First-principles data

An O atom (bonded to 2 In and 1 Ga; 3.59 Å from the defect) at an O vacancy holding one H (charge +1; as H on metal; the missing O was bonded to 2 Ga and 2 Zn; nearest metals Zn at 1.7 Å, Ga at 1.7 Å, Ga at 2.3 Å, Zn at 2.6 Å and Zn at 3.6 Å) in InGaZnO4 with an amorphous structure was studied in r²SCAN (remark: not checked against measurements; a learned potential made the glass; without the cell's charged background, about 0.2 eV higher per unit of positive charge; with the core hole its sign may differ), where its O 1s binding energy shift in the initial-state approximation, relative to the O mean in the pristine film equals -0.31 eV and its initial-state ΔBE(O 1s) vs. the same atom without the defect equals 0.02 eV.